Simulation summary

MgScPt (Cmcm, no. 63) by MACE-MPA-0 (machine-learned potential) → compression modulus 96 GPa
Y4As3Sb (Cmmm) by DFT (PBEsol) → compression modulus 78 GPa
Sc6O (P-31m, no. 162) by SevenNet-l3i5 (machine-learned potential) → compression modulus 137 GPa
ZnGa2SnN4 (I-4) by DFT (PBEsol) → compression modulus 168 GPa
KRbLaYTe4 (P2/m, no. 10) by DFT (PBEsol) → compression modulus 28 GPa
CuInSe2 (P3m1, no. 156) by DFT (PBEsol) → compression modulus 59 GPa [measured: CuInSe2 (chalcopyrite, I-42d): bulk modulus = 53.6 GPa]
Ni5PdCu2 (I4/mmm, no. 139) by DFT (PBEsol) → compression modulus 207 GPa
ordered AlAs0.25Sb0.75 (P3m1, no. 156) by DFT (LDA) → compression modulus 59 GPa
ordered GaP0.2As0.8 (Imm2, no. 44) by DFT (PBEsol) → compression modulus 72 GPa
Cs3PS3 (R3m, no. 160) by SevenNet-l3i5 (machine-learned potential) → compression modulus 15 GPa
TiNbGe (I4/mmm, no. 139) by PET-OMat-S (machine-learned potential) → compression modulus 139 GPa
Ti2ZnAl3 (R-3m, no. 166) by DFT (PBEsol) → compression modulus 120 GPa